First-principles data

Ti2As2TeSe in No. 44 by DFT (LDA) (remark: doubtful: it includes the strain energy of another functional's geometry) -> mixing energy relative to TiAsTe and TiAsSe in the Immm structure 19.76 meV per atom
Ti4As4Te3Se in No. 5 by DFT (LDA) (remark: doubtful: it includes the strain energy of another functional's geometry) -> mixing energy relative to TiAsTe and TiAsSe in the Immm structure 11.32 meV per atom